Calculated properties

Calculations on NaBaRhH4 [P4/nmm] with DFT (r2SCAN) yield a volume of 15 Å³/atom. With DFT (PBEsol), we obtain for Cs2VOF5 [I4mm] (gap: HSE06, wavelength: 589, thickness: 500) a computed Kane energy of the transition across the least direct gap of 0.00 eV. Calculations on LaAs2 [P1] with DD-r2SCANH with spin-orbit coupling yield an excess of the least direct gap over the band gap by DD-r2SCANH of 0.14 eV. Calculations on LaScSe3 [Cmcm] with hybrid DFT (HSE06) yield a computed least direct gap of 1.45 eV.